First-principles data

With a mean-field microkinetic model on RPBE//rev-vdW-DF2 (worse than guessing on published processes), we obtain for thermal ALD of Ir on Ir(211) from Ir(acac)(CO)2, then O2 (doses: 10 Pa for 2 s then 100 Pa for 10 s, with 5 s purges, acac: acetylacetonate) (remark: this model missed its lab check; every site acts as a step edge in the model; the precursor already loosens a ligand as it lands; the model has no sink for the precursor's carbon, so any that stays limits growth; etching, with solid C favoured; that may be false, as this functional puts deposition too far uphill; not yet steady; etching may be this functional's error) a net number of Ir atoms deposited per unit area per cycle at 100 °C of -0.43 atoms/nm².